First-principles data

DFT (r2SCAN) gives NaZnNb3O9 (sodium zinc niobium oxide) (P3c1) a formation energy per atom of -2.62 eV/atom.
DFT-PBE predicts that La2GeI2 (P-3m1) has a formation energy per atom of -1.30 eV/atom.
DFT (r2SCAN) predicts that double perovskite Sr2MgUO6 has a formation energy per atom of -3.31 eV/atom.
r2SCAN+rVV10 gives KInCl3 (potassium indium chloride) (R-3) a formation energy per atom of -1.63 eV/atom.
r2SCAN+rVV10 gives KGe5As5P2 (Pmc21) a formation energy per atom of -0.14 eV/atom.
DFT-PBEsol gives La3HoO4Te2 (Amm2) a formation energy per atom of -3.04 eV/atom.
r2SCAN+rVV10 predicts that Ge2SiH (P1) has a formation energy per atom of 0.03 eV/atom.
DFT (r2SCAN) predicts that Ba2TlBi (Fm-3m) has a formation energy per atom of -0.74 eV/atom.
r2SCAN+D4 predicts that LiP (lithium monophosphide) (P3221) has a formation energy per atom of -0.47 eV/atom.
rev-vdW-DF2 gives CuGaCl4 (copper gallium chloride) (P-42c) a formation energy per atom of -1.03 eV/atom.
r2SCAN+rVV10 gives Zn2GaTe2Cl3 (Cm) a formation energy per atom of -0.94 eV/atom.
DFT (r2SCAN) predicts that Ti3CuC2 (titanium copper carbide) (P-3m1) has a formation energy per atom of -0.68 eV/atom.
DFT (r2SCAN) gives IrBO3 (R-3c) a formation energy per atom of -1.60 eV/atom.
r2SCAN+rVV10 gives KBaGe6 (potassium barium germanide) (P-6m2) a formation energy per atom of -0.20 eV/atom.
r2SCAN+rVV10 gives ordered TlBr0.75Cl0.25 (P4/mmm) a formation energy per atom of -1.02 eV/atom.
DFT (r2SCAN) predicts that Li2LaTa2O7 (I4/mmm) has a formation energy per atom of -3.04 eV/atom.